DFT results

Within r²SCAN, tetragonal Al₂GaCu₅ (I4/mmm) is found to have a heat of formation of -0.16 eV per atom. Within r²SCAN, monoclinic TcIrLi₄O₆ (C2) is found to have a ΔE_hull of 9 meV per atom, a cohesive energy of 4.85 eV per atom, a density of 6.43 g/cc and a formation enthalpy with spin-orbit coupling of -1.790 eV per atom. UCoGe (P63/mmc) was studied in r²SCAN, where its product of resistivity and electron mean free path along the least favourable axis equals 58.4 ×10⁻¹⁶ Ω m² and its transport spin polarisation equals 78 %. Within r2SCAN+rVV10, monoclinic RuBr₄ (P2/m) is found to have a net spin moment of 0.00 μ_B/atom.